With r2SCAN+rVV10, we obtain for a free-standing (110) film of 4 cation layers cut from rutile (P42/mnm) GeO2 (2×1 cell, with 4 H2O taken up on each face per 36 Å² cell) (remark: not checked against measurements) a surface stress σs parallel to the 5.75 Å side of the cell (+ tensile, − compressive) of 0.82 N/m, a surface stress τ transverse to the 5.75 Å unit-cell edge (τ > 0 tensile) of -1.26 N/m and a magnitude of the surface shear stress along the 5.75 Å cell edge of 0.00 N/m.